cubic Ba4TeSe3 in Im-3m, no. 229 by HSE06 hybrid DFT (remark: doubtful: the cell and its end members may not have kept one structure) -> energy relative to the composition-weighted average of BaTe and BaSe in their Pm-3m forms 27.56 meV/atom